We ran harmonic transition-state theory on RPBE//rev-vdW-DF2 on the reaction Rh(MeCp)(chd)* → Rh(chd)* + (MeCp)* on Rh(111) precovered with 7.6 CO per nm² (1.57 nm² cell, chd: 1,3-cyclohexadiene) (remark: any barrier to entering the layer is left out; the saddle is mainly another motion than the bond's breaking; may be too fast, as any rise to the separated fragments isn't counted) and found that its log10 of the reaction probability per collision from the gas (300 °C, if the layer doesn't block it) is -18.0. When the reaction HCHO* → HCO* + H* on Mo(110) precovered with 2.7 CH2CHCH2 per nm² (1.12 nm² cell) is calculated with harmonic transition-state theory on rev-vdW-DF2 (remark: this method missed its lab check on clean surfaces' barriers; any barrier to entering the layer is left out), the log10 of the reaction probability per collision from the gas (300 °C, if the layer doesn't block it) is 0.0. When the step CH3CH(CH3)OH* → CH3CH(CH3)O* + H* on DMBD-precovered Ru(0001) (1.3 DMBD/nm²) (1.59 nm² cell, dmbd: 2,3-dimethylbutadiene) is calculated with harmonic transition-state theory on RPBE//rev-vdW-DF2 (remark: any barrier to entering the layer is left out; may be too fast, as any rise to the separated fragments isn't counted), the log10 of the reaction probability per collision from the gas (300 °C, if the layer doesn't block it) is -9.4. When the reaction O2* → 2 O* on Ir(211) precovered with 1.6 (MeCp) per nm² (1.82 nm² cell) is calculated with harmonic transition-state theory on r2SCAN+rVV10//rev-vdW-DF2 (remark: the same calculation in rev-vdW-DF2 missed its lab check on clean surfaces' barriers; any barrier to entering the layer is left out; no saddle was found on the path), the log10 of the reaction probability per collision from the gas (300 °C, if the layer doesn't block it) is 0.0. When the reaction Ni(dmap)2* → Ni(CH3N(CH3)CHCH(CH3)O)(dmap)* + H* on Ni/Si-terminated NiSi(111) precovered with 3.9 I per nm² (1.54 nm² cell, dmap: 1-dimethylamino-2-propoxide) is calculated with harmonic transition-state theory on r2SCAN+rVV10//rev-vdW-DF2 (remark: the same calculation in rev-vdW-DF2 missed its lab check on clean surfaces' barriers; the barrier may be far too high, as the path may not begin at the reactant's lowest pose; the layer rearranges into a higher form than its reference, and a lower one may exist; any barrier to entering the layer is left out; may be too fast, as any rise to the separated fragments isn't counted), the log10 of the reaction probability per collision from the gas (300 °C, if the layer doesn't block it) is 0.0. When the reaction Ta(CH3)3Cl2* → Ta(CH3)2Cl2* + CH3* on Si-terminated TaSi2(10-12) precovered with 17.7 Ta per nm² (1.53 nm² cell) is calculated with harmonic transition-state theory on rev-vdW-DF2 (remark: this method missed its lab check on clean surfaces' barriers; the layer has a lower arrangement that the search missed; the surface itself rearranges; the saddle is mainly another motion than the bond's breaking; may be too fast, as any rise to the separated fragments isn't counted), the log10 of the reaction probability per collision from the gas (300 °C) is 0.0.